Nb3C (Cmcm) was studied in PET-OMat-S (machine-learned potential), where its lowest q = 0 optical phonon frequency ν$_{opt}$ (minus sign if imaginary) equals 118.5 1/cm.

Within DFT (r2SCAN), TiSiO4 (Cmmm) (at 15 GPa) is found to have a lowest q = 0 optical phonon frequency ν$_{opt}$ (minus sign if imaginary) of 134.9 1/cm, an average lattice thermal conductivity at room temperature of 42.01 W/(m·K) and an average lattice thermal conductivity of the isotopically pure crystal at room temperature of 42.56 W/(m·K).

BSc$_2$ (P$\bar{3}$m1, No. 164) (on the lattice of Sc2C) was studied in DFT-LDA, where its lowest q = 0 optical phonon frequency ν$_{opt}$ (minus sign if imaginary) equals 178.8 1/cm.

Ga$_3$LaRu$_2$ (P6/mmm, No. 191) was studied in PET-MAD-S 1.6 (machine-learned potential), where its lowest q = 0 optical phonon frequency ν$_{opt}$ (minus sign if imaginary) equals 92.79 1/cm.

W2N (P63/mmc) was studied in hybrid DFT (HSE06), where its lowest q = 0 optical phonon frequency ν$_{opt}$ (minus sign if imaginary) equals 56.55 1/cm.

Within DFT (PBEsol), CoNiZnGe (I-4m2) is found to have a lowest q = 0 optical phonon frequency ν$_{opt}$ (minus sign if imaginary) of 113.5 1/cm.

KLaO$_2$ (R3m, No. 160) was studied in PET-OMat-S (machine-learned potential), where its lowest q = 0 optical phonon frequency ν$_{opt}$ (minus sign if imaginary) equals 60.23 1/cm.

Within DFT (r2SCAN), As$_3$Cs$_2$K$_2$Mg$_4$Sb (I4mm, No. 107) (+1.5% biaxial strain in the (001) plane) is found to have a lowest q = 0 optical phonon frequency ν$_{opt}$ (minus sign if imaginary) of 49.39 1/cm.

Within PET-OMAD-S (machine-learned potential), Lu$_2$Mg$_2$Zr (I4/mmm, No. 139) is found to have a lowest q = 0 optical phonon frequency ν$_{opt}$ (minus sign if imaginary) of 59.74 1/cm.

Within GAM, Ge$_2$LaPt$_2$ (I4/mmm, No. 139) is found to have a lowest q = 0 optical phonon frequency ν$_{opt}$ (minus sign if imaginary) of 25.51 1/cm.

AlCoSi (P2$_1$/m, No. 11) was studied in SevenNet-0 (machine-learned potential), where its lowest q = 0 optical phonon frequency ν$_{opt}$ (minus sign if imaginary) equals 123.1 1/cm.

F$_6$VZn (R$\bar{3}$m, No. 166) was studied in DFT (r2SCAN), where its lowest q = 0 optical phonon frequency ν$_{opt}$ (minus sign if imaginary) equals -136.1 1/cm.

hexagonal GaInO$_3$ was studied in DFT (PBEsol), where its lowest q = 0 optical phonon frequency ν$_{opt}$ (minus sign if imaginary) equals 82.22 1/cm, its average lattice thermal conductivity at room temperature equals 21.16 W/(m·K), its lattice thermal conductivity perpendicular to the c axis at room temperature equals 21.87 W/(m·K), its c-axis lattice thermal conductivity at room temperature equals 19.73 W/(m·K) and its average lattice thermal conductivity of the isotopically pure crystal at room temperature equals 21.25 W/(m·K).

Within hybrid DFT (HSE06), LaNRhSi (P4/nmm, No. 129) is found to have a lowest q = 0 optical phonon frequency ν$_{opt}$ (minus sign if imaginary) of 94.99 1/cm.

InGaAl2P4 (Cm) (-4.5% biaxial strain in the (001) plane) was studied in DFT (r2SCAN), where its lowest q = 0 optical phonon frequency ν$_{opt}$ (minus sign if imaginary) equals 58.63 1/cm, its average ε$_∞$ equals 8.354 and its n$_{avg}$ (long-wavelength limit, mean over directions) equals 2.890.

AlMg$_2$NaTe$_4$ (I$\bar{4}$2m, No. 121) was studied in DFT (PBEsol), where its lowest q = 0 optical phonon frequency ν$_{opt}$ (minus sign if imaginary) equals 39.43 1/cm, its average ε$_∞$ equals 5.676, its average lattice thermal conductivity at room temperature equals 1.680 W/(m·K), its lattice thermal conductivity perpendicular to the c axis at room temperature equals 1.730 W/(m·K), its c-axis lattice thermal conductivity at room temperature equals 1.579 W/(m·K) and its average lattice thermal conductivity of the isotopically pure crystal at room temperature equals 1.697 W/(m·K).